{"formula": "monoclinic Al5V4 (20-1) surface", "sg": "C2/m, #12", "xc": "DFT-r2SCAN", "work function φ [eV]": 4.48}
{"formula": "W5Si3", "sg": "I4/mcm", "xc": "DFT (LDA)", "bulk modulus K [GPa]": 295}
{"formula": "Cr3BO6", "sg": "Pnma", "xc": "DFT-r2SCAN", "formation energy from the elements [eV per atom]": -2.46}
{"formula": "tetragonal Cd5In2Te8 (100) surface", "sg": "I-4m2, #119", "xc": "r²SCAN+rVV10", "surface energy per unit area [J/m2]": 0.37}
{"formula": "RbSbF6", "sg": "R-3", "xc": "r²SCAN+rVV10", "cell volume per atom [Å³/atom]": 15.3}
{"formula": "hexagonal GdPbPd", "sg": "P-62m, #189", "xc": "DFT-r2SCAN", "shear modulus G [GPa]": 30, "elastic modulus [GPa]": 80}
{"formula": "hexagonal In2SeTe", "sg": "P-6m2, #187", "case": "native indium interstitial", "xc": "a hydrogen-like model (on r²SCAN+rVV10's band mass)", "remark": "a hydrogen-like estimate", "HSE06 donor ionization energy [eV]": 0.02, "HSE06 depth of the defect's deepest level from the nearer band edge [eV]": 0.02}
{"formula": "tetragonal B2Co9Si4 (001) surface", "sg": "I-42m, #121", "xc": "DFT-r2SCAN", "r²SCAN adsorption energy of H [eV]": -0.455, "r²SCAN adsorption energy of CO [eV]": -1.97, "E_ads(H) − E_ads(CO) (r²SCAN) [eV]": 1.52}
{"formula": "monoclinic BaGa2Mg2N4", "sg": "Cm, #8", "xc": "DFT-r2SCAN", "magnetic moment per atom [Bohr magnetons per atom]": 0.00}
{"formula": "ZnMnSi2O6", "sg": "C2/c", "xc": "r²SCAN+rVV10", "magnetic moment per atom [Bohr magnetons per atom]": 0.00}
{"formula": "Zn3WN4", "sg": "Pmn21", "case": "(010) surface", "xc": "HSE06, as a correction to r²SCAN+rVV10", "HSE06-calculated ionization energy (IE) [eV]": 6.19, "depth of the HSE06 conduction band edge below the vacuum level at the most stable surface [eV]": 2.32}
{"formula": "hexagonal BeInLa3S7", "sg": "P6_3, #173", "xc": "DFT-r2SCAN", "density ρ [g/cm³]": 4.54, "decomposition energy ΔEd (compound minus competing phases) [meV atom⁻¹]": 76, "cohesive energy [eV per atom]": 5.09}
{"formula": "tetragonal AgInTe4Zn2", "sg": "I-42m, #121", "xc": "derived from a search for surface states (r²SCAN+rVV10)", "remark": "may differ on a face or cut of like energy", "fraction of the bulk semilocal band gap retained at the surface [%]": 96}
{"formula": "Mn3Si2Se6", "sg": "P-31c", "xc": "DFT-HSE06", "theoretical Eg (direct) [eV]": 2.32, "theoretical fundamental gap including spin–orbit effects [eV]": 2.03}
{"formula": "hexagonal N2SnTi3", "sg": "P6_3/mmc, #194", "xc": "r²SCAN, for its lowest face", "surface formation energy per unit area [J/m2]": 1.30, "electron work function [eV]": 3.50}
{"formula": "Ruddlesden–Popper antiperovskite Br3Li7O2", "xc": "DFT-r2SCAN", "bulk modulus K [GPa]": 39}
{"formula": "tetragonal Cs2F5KOZr (100) surface", "sg": "I4mm, #107", "xc": "the study of adsorption in HSE06+D4 (starting from r²SCAN's structures)", "remark": "at this coverage", "hydrogen adsorption energy E_ads at the HSE06-D4 level [eV]": 1.35}
{"formula": "orthorhombic Au5Pd3", "sg": "Cmmm, #65", "xc": "DFT-r2SCAN", "shear modulus G [GPa]": 33, "elastic modulus [GPa]": 93}
{"formula": "orthorhombic AlCZr3", "sg": "Cmcm, #63", "case": "dilute solid solution of copper", "xc": "DFT-r2SCAN", "Cu solution enthalpy [eV]": -0.05, "enthalpy of solution of Cu at saturation [eV]": 0.31, "ΔV per Cu atom [Å^3]": -4.4, "heat of solution at saturation minus that from the element [eV]": 0.36}
{"formula": "orthorhombic C2GaV4 (130) surface", "sg": "Cmcm, #63", "xc": "DFT-r2SCAN", "remark": "on (130), O next to V, H to Ga and V", "Ea(H2O* dissociation, r2SCAN) [eV]": 0.43, "r2SCAN dissociative adsorption energy of H2O (adjacent fragments) [eV]": -2.18, "transition-state (TS) energy for H2O splitting at the r2SCAN level [eV]": -0.418}
{"formula": "orthorhombic Ga2O5Sr2", "sg": "Pbca, #61", "xc": "DFT-r2SCAN", "formation energy from the elements [eV per atom]": -2.60}
{"formula": "gallium mononitride", "xc": "DFT-r2SCAN", "ionisation energy of a hydrogen-like donor [meV]": 28.5, "effective donor Bohr radius aD [Å]": 25.6, "static permittivity εs in the screened Coulomb potential of a point charge": 9.9}
{"formula": "monoclinic Pt2SnSr2", "sg": "C2/c, #15", "xc": "DFT-r2SCAN", "density ρ [g/cm³]": 9.07, "decomposition energy ΔEd (compound minus competing phases) [meV atom⁻¹]": -22, "cohesive energy [eV per atom]": 4.58, "total DOS at the Fermi energy [per eV per atom]": 0.52}
{"formula": "orthorhombic Nb36RhSi23", "sg": "Pmm2, #25", "xc": "DFT-r2SCAN", "cell volume per atom [Å³/atom]": 15.9}